low-density a-InGaZnO₄ (ρ = 4.75 g/cm³), O atom (bonded to 2 Ga and 1 Zn at 1.83 to 2.05 Å), defect-free, quenched sample 6
functional: DFT-r2SCAN
remark: such values missed their lab check; a learned potential made the glass
quadrupole coupling C_Q of ¹⁷O: 4.95 MHz
field-gradient asymmetry η: 0.56